First-principles data

When a vacancy of Si next to interstitial H in zinc-blende SiGe in F-43m (an ordered alloy, charge 0, spin 1/2, about Cs symmetry, nucleus: Ge with 3 Si at 2.40 to 2.50 Å and 1 H at 2.75 Å, 3.71 Å from the atom with the most spin, mean of 2 alike) is calculated with r2SCAN on HSE06 geometries (remark: rough, as it's sensitive to the k-mesh; the isotropic part lacks core polarization), the isotropic ⁷³Ge hyperfine constant is -23.9 MHz and the ⁷³Ge anisotropic hf coupling A_aniso (A∥ = A_iso + 2A_aniso) is -1.34 MHz.